Computed values

individual Au atom on the (0001) surface of Os / RPBE (remark: the same calculation in r2SCAN+rVV10 missed its lab check on barriers) / hopping diffusion barrier in the easiest direction: 0.104 eV
adsorbed Ta monomer on W(110) stretched biaxially by 1.5% / r2SCAN+rVV10 (remark: not checked against measurements) / hopping diffusion barrier in the easiest direction: 0.768 eV
single Sn atom adsorbed on monolayer 1T-HfS2 / HSE06//r2SCAN+rVV10 (remark: the same calculation in r2SCAN+rVV10 missed its lab check on barriers; the program warned about an electronic state; may depend on the cell and k-mesh) / hopping diffusion barrier in the easiest direction: 0.388 eV
isolated Ti adatom on Ta(110) under 3% biaxial compressive strain / r2SCAN+rVV10 (remark: not checked against measurements; functionals disagree on its spin) / hopping diffusion barrier in the easiest direction: 0.111 eV
individual Fe atom on the (100) surface of Ir / PBEsol (remark: the same calculation in r2SCAN+rVV10 missed its lab check on barriers) / hopping diffusion barrier in the easiest direction: 1.045 eV / barrier for exchange with a surface atom: 1.500 eV
isolated Ir adatom on Al(111) under 1.5% biaxial compressive strain / RPBE (remark: not checked against measurements) / hopping diffusion barrier in the easiest direction: 0.198 eV / barrier for exchange with a surface atom: 0.520 eV
individual Ti atom on the (110) surface of V / RPBE (remark: the same calculation in r2SCAN+rVV10 missed its lab check on barriers; the slab's magnetism may be an artefact) / hopping diffusion barrier in the easiest direction: 0.077 eV / hopping diffusion barrier in the second easiest direction: 0.119 eV
individual Rh atom on the (0001) surface of Zr / r2SCAN+rVV10 (remark: this method missed its lab check on barriers; the adatom is metastable, as it's lower once it enters or rearranges the surface; the slab's magnetism may be an artefact) / hopping diffusion barrier in the easiest direction: 0.396 eV
individual V atom on the (10-10) surface of Ru / r2SCAN+rVV10 (remark: this method missed its lab check on barriers; the slab's magnetism may be an artefact) / hopping diffusion barrier in the easiest direction: 0.284 eV / hopping diffusion barrier in the second easiest direction: 0.962 eV
individual In atom on the (100) surface of Au / RPBE (remark: the same calculation in r2SCAN+rVV10 missed its lab check on barriers) / hopping diffusion barrier in the easiest direction: 0.276 eV / barrier for exchange with a surface atom: 0.199 eV
N/MgO(100) (single adatom, bare surface) / rev-vdW-DF2 (remark: the same calculation in r2SCAN+rVV10 missed its lab check on barriers; assumes that the spin changes freely along the path) / hopping diffusion barrier in the easiest direction: 0.956 eV
a single Co adatom on Mo(110) with Pb in a quarter of its top layer / PBEsol (remark: not checked against measurements; the adatom is metastable, as it's lower once it enters or rearranges the surface; the added element's arrangement is assumed) / hopping diffusion barrier in the easiest direction: 1.175 eV / barrier for exchange with a surface atom: 1.091 eV